DFT results

Task: estimate the r2SCAN+rVV10 result for monoclinic Pa2SnS6 (C2/c).
Answer: elastic tensor component C11 33.6 GPa, elastic tensor component C12 19.3 GPa, elastic tensor component C13 17.4 GPa, elastic tensor component C22 49.6 GPa, elastic tensor component C23 25.1 GPa and elastic tensor component C33 49.5 GPa

Task: estimate the r²SCAN result for Heusler SmAu2In.
Answer: mean Bader effective charge QB of Sm 1.64 e, mean Bader effective charge QB of Au -1.02 e and mean Bader effective charge QB of In 0.40 e

Q: What does r2SCAN+rVV10 give for monoclinic AgAl5Te8 (C2)?
A: The K0 is 35 GPa.

Q: What does r²SCAN give for rhombohedral ZrTa2Ir2Ga2 (R-3m)?
A: The volume is 18 A^3/atom.